Calculated properties

Compound  Symmetry  System  Functional  Remark  Surface energy [J/m2]
BeCdO2  I-42d  (110) surface, 8.2 Å film  r2SCAN meta-GGA  -  1.08
TaPt4  I4/m  (100) surface, 12.5 Å film  DFT (PBEsol)  -  2.57
HHfN(110) surface  F4̄3m  5.2 Å film  HSE06 hybrid DFT  -  1.64
CoLaN₃(010) surface  C2/m  8.0 Å film  BLYP  doubtful: it includes the strain energy of another functional's geometry  0.66
Ga₂InPSb₂(010) surface  Cm  8.5 Å film  SCAN+rVV10  doubtful: it includes the strain energy of another functional's geometry  0.60
MgNi  P63/mmc  (10-10) surface, 8.6 Å film  DFT (PBEsol)  -  1.58
CaIn2Ge2  P-3m1  (11-20) surface, 6.6 Å film  r²SCAN+D3(BJ)-ATM  doubtful: it includes the strain energy of another functional's geometry  0.86
CHf₂Zn(112̄0) surface  R3̄m  9.7 Å film  PET-MAD-S 1.6 (machine-learned potential)  -  2.40